monoclinic Nb<sub>2</sub>Ni<sub>7</sub> [C2/m], +4.5% shear, axes [100] and [010] by DFT (r2SCAN) → mean density of states in a window of roughly ±0.2 eV centred on E<sub>F</sub> 0.726 states/eV per atom, strain energy 8.650 meV per atom, tangential stress 5.161 GPa
orthorhombic IrBr<sub>2</sub>I<sub>2</sub> [Cmmm] by TASK → mean density of states in a window of roughly ±0.2 eV centred on E<sub>F</sub> 0.920 states/eV per atom
TiAu4 [I4/m] by MS1 → mean density of states in a window of roughly ±0.2 eV centred on E<sub>F</sub> 0.570 states/eV per atom
Zr2V2B3 [C2/m] by OFR2 → mean density of states in a window of roughly ±0.2 eV centred on E<sub>F</sub> 0.629 states/eV per atom
tetragonal TiCo<sub>4</sub>Ge<sub>3</sub> [I4/mmm] by HSEsol → mean density of states in a window of roughly ±0.2 eV centred on E<sub>F</sub> 0.146 states/eV per atom, spin polarization around the Fermi energy 69.15 %, largest single-site spin moment (m<sub>max</sub>) 1.237 μ_B
Ir3Si2 [P-3m1], +2% biaxial strain in the (0001) plane, other dimensions held by DFT (r2SCAN) → mean density of states in a window of roughly ±0.2 eV centred on E<sub>F</sub> 0.204 states/eV per atom, strain energy 21.36 meV per atom, ⟨σ<sub>∥</sub>⟩ (tension positive) 11.55 GPa
trigonal HfPtVS<sub>6</sub> [P312] by PBEsol+SOC → mean density of states in a window of roughly ±0.2 eV centred on E<sub>F</sub> 0.427 states/eV per atom, largest single-site spin moment (m<sub>max</sub>) 1.096 μ_B, largest orbital moment magnitude on any atom 0.040 μ_B
tetragonal SiTe<sub>2</sub> [I4/mcm], P = 1.5 GPa by BEEF-vdW → mean density of states in a window of roughly ±0.2 eV centred on E<sub>F</sub> 0.368 states/eV per atom
monoclinic LaZnGa [C2/m] by DFT (PBEsol) → mean density of states in a window of roughly ±0.2 eV centred on E<sub>F</sub> 0.489 states/eV per atom, shear modulus (VRH average) 43.05 GPa, VRH Young's modulus 105.0 GPa, energy relative to the Imm2 phase -4.27 meV per atom, Poisson's ratio (Voigt–Reuss–Hill average) 0.220, longitudinal wave velocity of the polycrystalline aggregate 4.136 km s⁻¹
SrRh4P3 [P4/mmm] by MS-PBEl → mean density of states in a window of roughly ±0.2 eV centred on E<sub>F</sub> 0.325 states/eV per atom
tetragonal Ca<sub>2</sub>MgNi<sub>4</sub>Al<sub>3</sub> [P-4m2], using the Ca<sub>2</sub>MgPt<sub>4</sub>Al<sub>3</sub> cell parameters by hybrid DFT (HSE06) → mean density of states in a window of roughly ±0.2 eV centred on E<sub>F</sub> 0.344 states/eV per atom
cubic MgHfNi<sub>4</sub> [F-43m], biaxially strained by -2.4% in the (001) plane by LAK → mean density of states in a window of roughly ±0.2 eV centred on E<sub>F</sub> 0.654 states/eV per atom
rhombohedral NaRuBiSbO<sub>6</sub> [R3], biaxially strained by +2.4% in the (0001) plane by DFT (PBEsol) → mean density of states in a window of roughly ±0.2 eV centred on E<sub>F</sub> 0.444 states/eV per atom, spin polarization around the Fermi energy -96.72 %, largest single-site spin moment (m<sub>max</sub>) 0.800 μ_B, strain energy 10.22 meV per atom, ⟨σ<sub>∥</sub>⟩ (tension positive) 5.277 GPa
tetragonal MoNi<sub>2</sub>Ag [P4/mmm] by AM05 → mean density of states in a window of roughly ±0.2 eV centred on E<sub>F</sub> 0.703 states/eV per atom, mean Fermi velocity ⟨v<sub>F</sub>⟩ 4.251 10⁵ m/s
monoclinic Ni<sub>3</sub>Ge<sub>4</sub> [C2/m] by DFT (PBEsol) → mean density of states in a window of roughly ±0.2 eV centred on E<sub>F</sub> 0.391 states/eV per atom
tetragonal Co<sub>4</sub>Pt<sub>5</sub>Cu [P4/mmm], biaxially strained by +2% in the (001) plane by DFT-LDA → mean density of states in a window of roughly ±0.2 eV centred on E<sub>F</sub> 1.114 states/eV per atom, spin polarization around the Fermi energy -55.92 %, largest single-site spin moment (m<sub>max</sub>) 1.867 μ_B, magnetocrystalline anisotropy energy (positive for an easy axis) 0.445 meV per atom, magnetocrystalline anisotropy energy density (positive for an easy axis) 5.542 MJ/m³, M<sub>orb</sub> for the most magnetic atomic species 0.082 μ_B
tetragonal La<sub>2</sub>Pd<sub>4</sub>GaAl<sub>3</sub> [P-4m2] by vdW-DF → mean density of states in a window of roughly ±0.2 eV centred on E<sub>F</sub> 0.682 states/eV per atom
Nb2WMo [P4/mmm] by hybrid DFT (HSE06) → mean density of states in a window of roughly ±0.2 eV centred on E<sub>F</sub> 0.513 states/eV per atom, mean Fermi velocity ⟨v<sub>F</sub>⟩ 8.526 10⁵ m/s
tetragonal Mg<sub>2</sub>PdAl [P4/mmm], uniaxial strain ∥ [100]: -1.2% by hybrid DFT (HSE06) → mean density of states in a window of roughly ±0.2 eV centred on E<sub>F</sub> 0.283 states/eV per atom, mean Fermi velocity ⟨v<sub>F</sub>⟩ 11.11 10⁵ m/s
orthorhombic VPd<sub>2</sub> [Immm] by r2SCAN+SOC → mean density of states in a window of roughly ±0.2 eV centred on E<sub>F</sub> 0.808 states/eV per atom, mean Fermi velocity ⟨v<sub>F</sub>⟩ 4.116 10⁵ m/s
BaSn [P4/mmm] by TPSS (remark: doubtful) → mean density of states in a window of roughly ±0.2 eV centred on E<sub>F</sub> 0.493 states/eV per atom, mean Fermi velocity ⟨v<sub>F</sub>⟩ 7.532 10⁵ m/s
tetragonal Ru<sub>5</sub>Pt<sub>4</sub> [I4/mmm] by LDA (VWN) → mean density of states in a window of roughly ±0.2 eV centred on E<sub>F</sub> 0.899 states/eV per atom
tetragonal Nb<sub>3</sub>Ga<sub>2</sub> [P4/mbm], using the Hf<sub>3</sub>Ga<sub>2</sub> cell parameters by DFT (PBEsol) → mean density of states in a window of roughly ±0.2 eV centred on E<sub>F</sub> 0.470 states/eV per atom
orthorhombic WV<sub>2</sub>C [Cmcm] by rev-vdW-DF2 → mean density of states in a window of roughly ±0.2 eV centred on E<sub>F</sub> 0.502 states/eV per atom